DFT results

At the DFT (r2SCAN) level, CuGeC (P-3m1) (spin polarisation off) shows an E_f of 0.32 eV/atom.
According to DFT (r2SCAN), Sc2HfN (R-3m) (remark: the magnetic order is undecided) has a magnetization M of 0.00 μB per atom.
According to r2SCAN+U, BeMnO2 (Pca21) has a density of 4.19 g cm⁻³ and an E_hull (compound itself excluded from the hull) of 58 meV per atom.
At the DFT (r2SCAN) level, the (31-1) surface of Ni5Pt2 (C2/m) shows a surface energy γ of 1.88 J m⁻².
According to DFT (r2SCAN), cubic calcium titanate has a density of 3.95 g cm⁻³, an E_hull (compound itself excluded from the hull) of 66 meV per atom and a cohesive energy (E_coh) of 6.44 eV/atom. As measured, CaTiO3 (perovskite, Pnma) has a density of 4.03 g/cm³ (293 K).
At the HSE06, with r2SCAN's spin-orbit correction level, CdAlSbSe (Pmn21) (light: sun, lifetime: 1, gap: HSE06, bands: semilocal) shows a calculated energy gap of the cell's light-absorbing material of 1.40 eV.
At the r2SCAN+rVV10 level, AcAs (P63/mmc) shows a magnetization M of 0.00 μB per atom.
At the r2SCAN+U+rVV10 level, AgFeO(SeO3) (P1) shows a highest magnetic moment on any atom of 4.03 μB, a magnetization of 0.00 T and an energy gain of the FM state over the most stable alternative spin configuration of -41 meV per magnetic atom.